compound; space group; system; theory; remark; result
the gas-phase oxidative addition RhCl(PF3) + H2 → RhH2Cl(PF3); -; -; PW6B95-D3(BJ)//ωB97X-D3(BJ); the same calculation in ωB97M-V missed its lab check on transition metals' reaction enthalpies; enthalpy change of the reaction at 298 K -112.3 kJ mol⁻¹
perovskite BaTiO3 with 3 Hf for Ti in 8 formula units; -; one quasi-random cell, stress-free, space group Cm; r2SCAN+rVV10; not checked against measurements; "average Ba bond length 2.876 Å; minimum Ba bond distance d_min 2.785 Å; effective coordination number of Ba 11.9; largest deviation of Ba from its ideal lattice site 0.11 Å; average Hf bond length 2.073 Å; minimum Hf bond distance d_min 2.032 Å"
amorphous InZnO_x (In/Zn = 1/1); -; "O atom (neighbours Zn at 2.06 Å (which has 4 O), In at 2.11 Å (5 O), In at 2.13 Å (5 O), In at 2.15 Å (6 O); 2.65 Å from the defect) at an O vacancy holding one H (charge +1; as H on metal; the missing O was bonded to 3 In and 1 Zn; nearest metals Zn at 2.0 Å, In at 2.2 Å, In at 2.2 Å, In at 2.7 Å and Zn at 3.3 Å)"; r²SCAN; "such values missed their lab check; a learned potential made the glass; the sign means little, as η is near 1"; "NQCC C_Q for ¹⁷O 2.65 MHz; asymmetry parameter of the nuclear quadrupole interaction 0.95"
reactant complex of the gas-phase reaction Ru(C6H6) + Si(OH)3(Si(OH)3) → Ru(Si(OH)3)2(C6H6); -; "triplet; second reactant: a molecular model of an oxygen vacancy, which is an Si-Si bond; surface modeled: silica"; ωB97X-D3(BJ); -; "distance between the two Si atoms of the breaking bond 2.33 Å; Mayer bond order of the Si-Si bond cleaved in the reaction 0.86; Ru–Si distance for the shorter bond formed in the reaction 2.86 Å; Ru–Si bond order (Mayer) for the shorter of the bonds formed in the reaction 0.15; Ru–Si bond length (longer bond formed by the reaction) 3.31 Å; Ru-Si Mayer index, longer of the reaction's new bonds 0.06"
gaseous [MoCl4]2; -; -; r2SCAN-D4//PBE0-D3(BJ); a ground state's spin is unsure; energy of the broken-symmetry singlet relative to the quintet 2.6 kJ/mol
HfCl4 adsorbed on β-Si3N4(10-10) with 4.5 NH2 and 4.5 NH per nm²; -; coverage 0.76 per nm², intact; RPBE-D3//r2SCAN+rVV10; not checked against measurements; ΔE_ads (negative means binding) -1.84 eV
Be,O-codoped wurtzite AlN with 2.08% of the cation sites occupied by Be and 2.08% of the anion sites by O; -; stress-free, Al₄₇BeN₄₇O SQS supercell, one configuration, monodomain; LDA; not checked against measurements; "e33 1.66 C/m²; e31 -0.63 C/m²; e15 -0.34 C/m²; e31,f -1.13 C/m²"
hydroxylated monoclinic HfO₂(001) surface (7.6 bridging OH/nm²); -; "Mo atom (in ClMoO2; bonded to 2 O and Cl, and to 3 O of the surface) of the adsorbed product of the step O-H* + MoO2Cl2 → O-MoO2Cl* + HCl, adsorbed at an areal density of 0.95/nm²"; r2SCAN on r2SCAN+rVV10 geometries; "the product may have lower forms; less sure, as electrons probably drifted into a level that the hole pulls down"; "Bader atomic charge q(Mo) in the core-hole final state, hole charge counted 2.37 e; number of electrons gained by the adsorbate on core-hole formation from Bader analysis, which overestimates the charge transfer 0.58"
two-atom system of uncharged Sb and Cs in free space; -; lowest-energy electronic solution found, classical scattering integral over the repulsive part of the pair potential, energy as E_CM; scalar-relativistic r2SCAN; not checked against measurements; "MTCS at 100 eV 6.28 Å²; MTCS at 300 eV 3.89 Å²; MTCS at 1000 eV 2.16 Å²; MTCS at 3000 eV 1.14 Å²"
pseudomorphic Fe overlayer on TiN(111) with a complete O layer occupying the next N lattice sites; -; -; RPBE; "the same calculation in r2SCAN+rVV10 missed its lab check on wetting; an idealized termination"; "differential formation energy per atom of monolayer 1, unstrained bulk metal reference (wetting if negative) 1.67 eV; layer-resolved formation energy per atom, ML 2, relative to unstrained bulk metal -0.08 eV; layer-resolved formation energy per atom, ML 3, relative to unstrained bulk metal 0.56 eV; difference in surface energy between the 1 ML-covered and clean substrate, film atoms referenced to the bulk metal 3.46 J/m²; E_b per atom at 1 ML vs. free atoms (positive = bound) 2.60 eV"
Ge(111) covered by 1 ML Cl (one per top Ge atom); -; "etch step (*Ge)2GeCl2 → the surface without it + GeCl2(g) (GeCl2 leaving; once the site has reacted with 1 HCl), 1.25 nm² supercell"; HSE06-D3(BJ)//r2SCAN+rVV10; "r2SCAN+rVV10 missed its lab check on desorption; includes the strain of a crowded layer; its electronic state is in doubt"; "energy of reaction with the products at infinite separation 1.58 eV; desorption energy (E_des) of the gas-phase product 0.67 eV"
amorphous SiO2; -; one H2O molecule, at one cell's bottleneck, centred 1.96 Å from the nearest atom of the undisturbed glass, closest contact O to Si 2.01 Å; PBE0-D3(BJ) on r2SCAN+rVV10 geometries; "the same calculation in r2SCAN+rVV10 missed its lab check on average over such films; a learned potential made the glass; what the saddle joins is unconfirmed; the barrier is only a lower bound for its path"; "activation energy for permeation, from the gas phase to the top of the easiest path through the glass 0.21 eV; diffusion activation energy E_D (maximum along the most favourable pathway through the glass, measured from the most stable site) 0.60 eV"
AlN(10-10), with one NH2 on each top Al and one H on each top N; -; "band of the N-C stretch of CH2 bonded to C and N (mixed with the N-C stretch of CH3 bonded to N; skeletal bend at Hf bonded to five N; one mode per cell) at the reacting site after the step N-H* + Hf(NEtMe)4 → N-Hf(NEtMe)3* + HNEtMe, 0.9 nm² cell"; r2SCAN+rVV10; "not checked against measurements; noisy force constants; the product may have lower forms"; out-of-plane IR intensity per cell 16 km/mol
3C-SiC; F-43m; Ag on C's site, charge +3, no free-carrier scattering, 1e20 defects/cm³; r2SCAN + T-matrix and Boltzmann transport; "this method missed its lab check on dopants that give free carriers; the defect's scattering is probably a little low"; "lattice contribution to the thermal conductivity at 200 K 229 W/(m K); lattice contribution to the thermal conductivity at 400 K 155 W/(m K); lattice contribution to the thermal conductivity at 600 K 116 W/(m K)"
gaseous SnMe2I; -; name: iododimethyltin; binary-encounter-Bethe (BEB) theory on Hartree-Fock orbitals with an ωB97M-V threshold; not checked against measurements; "total ionization cross section at an incident electron energy of 50 eV 15.3 Å²; total ionization cross section at an incident electron energy of 70 eV 15.3 Å²; total ionization cross section at an incident electron energy of 100 eV 14.2 Å²; total ionization cross section at an incident electron energy of 200 eV 10.5 Å²; total ionization cross section at an incident electron energy of 500 eV 5.84 Å²; total ionization cross section at an incident electron energy of 1000 eV 3.47 Å²"
gas-phase EI fragmentation pathway TaOF + e⁻ → TaF + O⁺ + 2e⁻; -; -; PBE0-D3(BJ)//ωB97X-D3(BJ); not checked against measurements; E_th (thermochemical, 0 K) 21.65 eV
lone Mo adatom on the Pd-alloyed Cu(111) surface, with Pd in 25% of top-layer sites; -; -; RPBE; "not checked against measurements; the added element's arrangement is assumed"; E_a for hopping along the fast-diffusion direction 0.078 eV
gas-phase ion-pair formation e⁻ + TiCpF2 → TiF2⁺ + Cp⁻ + e⁻; -; -; B2GP-PLYP-D3(BJ)//ωB97X-D3(BJ); not checked against measurements; E_th (thermochemical, 0 K) 10.26 eV
CH₂F₂ on OH/H-terminated Si(100)-(2×1), one of each per dimer, with the OH groups all on one side of the dimer row; -; not dissociated, surface concentration 0.85E14 cm-2; r2SCAN+rVV10; -; "shortest O-H···F hydrogen bond length, from surface H to acceptor F 1.98 Å; largest Δr(C–F) upon adsorption 0.013 Å; largest Δr(C–H) upon adsorption -0.005 Å"
amorphous In-Ga-Zn-O (In:Ga:Zn = 1:1:2); -; O atom (of those within 4 Å) whose 1s level changes most at interstitial H (charge -1); LAK ΔSCF on r2SCAN geometries; "not checked against measurements; a learned potential made the glass; without the cell's charged background, about 0.2 eV higher per unit of positive charge; some sites include a lasting rearrangement of the glass; most sites probably have a lower form"; "ΔE_B(O 1s) relative to the O average in the defect-free film (mean of 21 sites) -0.19 eV; shift in O 1s core-electron binding energy (ΔCEBE) from the O average of the film without defects, minimum of 21 sites -0.81 eV; XPS binding-energy shift of O 1s from the oxygen average in the defect-free film (highest value among 21 sites) 0.45 eV; mean O 1s binding-energy shift of the 5 sites coordinated by 2 In and 2 Zn, referenced to the mean for O in the defect-free film -0.29 eV; average O 1s binding energy shift of the 4 O atoms coordinated by 1 In, 1 Ga and 2 Zn, with respect to the O average in the defect-free film 0.13 eV"
an extra N atom in amorphous WN; -; mean over cells; r²SCAN; "not checked against measurements; a cell of the glass isn't fully settled; a learned potential made the glass"; zero-point correction to the solution energy at the most stable site (from N2 gas) 0.03 eV
reaction 7 Al(CH3CH(CH2)CH3)3(g) + TiCl4(g) → Al3Ti(s) + 4 Al(CH3CH(CH2)CH3)2Cl(g) + 13 CH3C(CH2)CH3(g) + 13/2 H2(g); -; -; RPBE//rev-vdW-DF2; this method missed its lab check, putting depositions too far uphill; "reaction energy (electronic) 4.33 eV; Gibbs reaction energy at 200 °C, all gases at 1 bar each -8.56 eV; Gibbs reaction energy at 300 °C, all gases at 1 bar each -10.86 eV; Gibbs reaction energy at 400 °C, all gases at 1 bar each -13.17 eV"
the gas-phase dissociation C2F5Cl⁺ → C2F5⁺ + Cl; -; parent molecule: chloropentafluoroethane; ωB97M-V//ωB97X-D3(BJ); not checked against measurements; energy of dissociation at 0 K 0.94 eV
Re(0001) with its terrace covered by 1.0 Br per nm²; -; etch step *Re + *Br → ReBr(g) (the Re is an adatom, and takes Br from the terrace), 1.05 nm² supercell; r2SCAN+rVV10; not checked against measurements; "E_rxn to the adsorbed product state 0.38 eV; reaction energy, final state the adsorbed product in its most stable form found -0.05 eV"
gas-phase dissociative electron attachment e⁻ + Hf(NH2)3(NMe2) → Hf(NH2)3 + NMe2⁻; -; -; ωB97M-V//ωB97X-D3(BJ); not checked against measurements; E_th (thermochemical, 0 K) 3.60 eV
HfSiO₄; I4₁/amd; hydrogen at an interstitial site paired with a nitrogen-for-oxygen substitution, charge -1, spin 1/2, about C1 symmetry, nucleus: O with 1 Si at 1.61 Å and 2 Hf at 2.18 Å, 2.18 Å from the atom with the most spin; r2SCAN on HSE06 geometries; this charge is never the stable one; N↑ − N↓ in the atom's Voronoi cell 0.032 electrons
butane adsorbed on hydroxylated α-Al2O3(0001), with 15.3 bridging OH per nm²; -; not dissociated, surface concentration 0.73E14 cm-2; r2SCAN+rVV10; not checked against measurements; ΔE_ads (negative means binding) -0.42 eV
Mo interstitial in a-Ru₅₀Zr₅₀; -; initially placed in the largest voids and relaxed, averaged over sites; r²SCAN; a learned potential made the glass; "net Bader charge on Mo at the saddle point of the lowest-barrier jump -0.42 e; Bader volume of Mo at the saddle point of the lowest-barrier hop 19.7 Å³; atomic magnetic moment of Mo at the saddle of the minimum-barrier hop 0.0 Bohr magnetons; nearest-neighbour distance of Mo at the saddle point of the lowest-barrier hop 2.40 Å"
BN; F-43m; Ni on B's site; r2SCAN with HSE06 band edges; "such peaks were too low in GaN; this method missed its lab check on levels"; emission peak energy for radiative hole capture in charge state -1 2.68 eV
gas-phase reaction AlMe3(C2H4) → AlMe3 + C2H4; -; -; r2SCAN-D4//PBE0-D3(BJ); "this method missed its lab check; a ligand is only loosely held"; bond-breaking enthalpy at 298 K 34.7 kJ mol⁻¹
amorphous In-Ga-Zn-O (In:Ga:Zn = 2:1:2); -; 28 In atoms, defect-free, melt-quenched sample 3; r²SCAN; "such values missed their lab check, which had only other elements; a learned potential made the glass"; "¹¹⁵In C_Q magnitude averaged over all sites 193 MHz; average magnitude of C_Q(¹¹⁵In) for the 13 In atoms bonded to 5 O 209 MHz; average magnitude of C_Q(¹¹⁵In) for the 15 In atoms bonded to 6 O 179 MHz"
amorphous In-Ga-Zn oxide (In:Ga:Zn = 4:2:3); -; "In atom (bonded to 5 O; to 6 O without the defect; 3.65 Å from the defect) at interstitial H (charge +1; as a hydroxyl; nearest metals Zn at 2.2 Å, Zn at 2.6 Å, In at 2.6 Å, In at 2.7 Å and In at 2.8 Å)"; r²SCAN; "such values missed their lab check, which had only other elements; a learned potential made the glass; the sign means little, as η is near 1"; "C_Q (e²qQ/h) of ¹¹⁵In -237 MHz; asymmetry parameter of the nuclear quadrupole interaction 0.98"